| crystal | symmetry | method | phonon contribution to the Helmholtz free energy (T = 50 K) [meV atom⁻¹] | phonon contribution to the Helmholtz free energy (T = 100 K) [meV atom⁻¹] | phonon contribution to the Helmholtz free energy (T = 200 K) [meV atom⁻¹] | phonon contribution to the Helmholtz free energy (T = 298 K) [meV atom⁻¹] | phonon contribution to the Helmholtz free energy (T = 600 K) [meV atom⁻¹] | phonon contribution to the Helmholtz free energy (T = 1000 K) [meV atom⁻¹] |
|---|---|---|---|---|---|---|---|---|
| Pb2SeO4F2 | C2/c | r2SCAN meta-GGA | 52 | 47 | 29 | 2 | -119 | -335 |
| Sn2Hf | P6_222 | r2SCAN meta-GGA | 21 | 15 | -11 | -48 | -206 | -476 |
| Tl2SiSe3 | P-1 | r²SCAN+rVV10 | 23 | 13 | -20 | -63 | -240 | -533 |
| double perovskite TaFeCa2O6 | - | r²SCAN+U | 63 | 61 | 53 | 36 | -51 | -223 |
| FeCoS2 | Aem2 | r²SCAN+rVV10 | 42 | 39 | 25 | 1 | -114 | -325 |
| MgC2S2O6F6 | R-3 | r²SCAN+rVV10 | 98 | 96 | 86 | 69 | -11 | -167 |
| K2SO3 | P-3m1 | r2SCAN meta-GGA | 60 | 56 | 38 | 12 | -105 | -315 |
| Ru3Mo | P-6m2 | r2SCAN meta-GGA | 33 | 30 | 14 | -13 | -139 | -365 |
| PtP2S6 | R3 | r²SCAN+rVV10 | 52 | 50 | 37 | 16 | -88 | -283 |
| Ru2Lu5O12 | C2/m | r2SCAN meta-GGA | 63 | 62 | 52 | 35 | -55 | -229 |
| TiRhCa2O6 | P2_1/c | r2SCAN meta-GGA | 62 | 61 | 53 | 37 | -48 | -217 |
| Mg3Al2Si3O12 | Ia-3d | r2SCAN meta-GGA | 90 | 89 | 84 | 73 | 9 | -129 |
| La2CoAlO6 | R-3 | r²SCAN+U | 67 | 65 | 57 | 41 | -43 | -210 |
| K3SbS4 | Cmc2_1 | r²SCAN+rVV10 | 30 | 25 | 3 | -30 | -173 | -422 |
| PaYSe4 | C2/m | r²SCAN+rVV10 | 24 | 18 | -6 | -42 | -194 | -457 |
| Ge2ON2 | Imm2 | r2SCAN meta-GGA | 86 | 85 | 78 | 65 | -8 | -156 |
| PtCuAgO4 | C2/m | r2SCAN meta-GGA | 63 | 61 | 50 | 32 | -59 | -237 |
| Hf2ZrNi4Bi4 | I-42m | r2SCAN meta-GGA | 27 | 22 | 0.0 | -32 | -177 | -427 |
| Ga5Co6Fe | Cmmm | r2SCAN meta-GGA | 37 | 35 | 21 | -3 | -120 | -334 |
| Ir3Fe | Pm-3m | r2SCAN meta-GGA | 27 | 23 | 3 | -29 | -169 | -415 |
| Li4O3H3Br | P2_1/m | r2SCAN meta-GGA | 130 | 129 | 121 | 107 | 32 | -116 |
| GeNb2O6 | R3m | r2SCAN meta-GGA | 64 | 62 | 52 | 34 | -57 | -234 |
| CaMnP2O7 | P-1 | r²SCAN+U | 89 | 88 | 80 | 65 | -11 | -163 |
| GdBi2O4Br | P4/mmm | r2SCAN meta-GGA | 45 | 42 | 25 | 0.0 | -118 | -333 |
| Cr2AgYO8 | I-4 | r2SCAN meta-GGA | 71 | 69 | 58 | 40 | -50 | -225 |
| AgCd2GaO4 | I-42m | r2SCAN meta-GGA | 50 | 46 | 28 | 2 | -117 | -331 |
| SrNaAs | P-62m | r²SCAN+rVV10 | 24 | 20 | -3 | -37 | -185 | -442 |
| PdZnTeO6 | P-31c | r2SCAN meta-GGA | 73 | 72 | 64 | 50 | -29 | -188 |
| BiTe2 | C2/m | r²SCAN+rVV10 | 13 | 4 | -32 | -79 | -268 | -579 |
| Gd2MoO3(SeO3)3 | P-1 | r2SCAN meta-GGA | 68 | 66 | 56 | 38 | -52 | -226 |
| SnPdF6 | P-31c | r2SCAN meta-GGA | 51 | 48 | 35 | 13 | -94 | -293 |
| Rb2PdSe2 | Immm | r²SCAN+rVV10 | 20 | 13 | -15 | -55 | -220 | -500 |